{"formula": "Ta₂Si/Si(001) Schottky contact, with segregated Se", "xc": "r²SCAN", "areal energy density of the interface [J/m2]": 1.37}
{"formula": "TiRh₃/diamond(001) Schottky contact", "xc": "r²SCAN", "areal energy density of the interface [J/m2]": 3.65}